Within scalar-relativistic MP2, an isolated neutral Cr–Ga atom pair (lowest electronic state found, relative to the separate atoms) (remark: not checked against measurements; less sure, as one determinant describes the pair poorly) is found to have an interatomic potential energy U(r) at r = 1.2 Å of 38.12 eV.

Within r2SCAN+rVV10, the reaction Si-H* + SiMe3(NMe2) → Si-NMe2* + SiHMe3 (SiMe3(NMe2) = (dimethylamino)trimethylsilane) on α-cristobalite SiO2(101) with a surface Si-H density of 4.9 nm⁻² (1.63 nm² cell) is found to have an atoms-in-molecules (AIM) charge of the reacting H atom at the transition state of -0.73 e and an atoms-in-molecules (AIM) charge of the reacting N atom at the transition state of -1.52 e.

Within DD-RSH-CAM, interstitial arsenic in rhombohedral lead zirconate titanate 50/50 (Pb2ZrTiO6) (R3m) (remark: a lower state may be missing; a further charge may be stable; this method missed its lab check) is found to have a q_max (stable charge states) of 5 e.

Within rev-vdW-DF2, cyclo[CH(SiCl2)CHCHCHCH]* decomposition to adsorbed cyclopentadienyl and SiCl2* over Si-terminated tetragonal MoSi2(112) (remark: this method missed its lab check; the surface itself rearranges) is found to have an activation barrier relative to the adsorbed reactant of 1.23 eV.

Within RPBE, TiN (Fm-3m) (in uniaxial strain normal to (111), lateral lattice held) (remark: not checked against measurements; in r2SCAN an instability sets in before the peak) is found to have an ideal strength with lateral strains fixed at zero (first peak in true stress) of 89.8 GPa and an engineering strain corresponding to the ideal tensile strength of 45 %.

Within r2SCAN+rVV10, Co_3 cluster on graphene (lowest form found, unreacted with the surface) (remark: this method missed its lab check; the reference is hcp Co, though this method puts fcc lower) is found to have a per-atom energy with the bulk metal as zero of 2.84 eV.

the transition state of the gas-phase protolysis Co(acac)2 + HCl → Co(acac)Cl + Hacac (quartet path; Hacac: acetylacetone (enol), acac: acetylacetonate) was studied in ωB97X-D3(BJ), where its distance between the H and O atoms of the bond being made equals 1.39 Å and its Mayer bond order (MBO) of the H–O bond being formed equals 0.23.

The reaction RuO2(μ-O)2* + H2 → (RuO2(μ-O)2·H2)* (with its H-H bond parted) on amorphous Si3N4 with 4.3 NH2 and 4.3 NH per nm², carrying the product of RuO4 → RuO4* (with new covalent bonds) (1.16 nm² cell) was studied in r2SCAN+rVV10 (remark: not checked against measurements; its edge-sharing tetrahedra may be unusually reactive; one patch of a glass that a learned potential made; the precursor's own reaction is doubtful; the slab has a lower form), where its reaction energy with the products still adsorbed, referenced to the separated reactants equals -2.18 eV.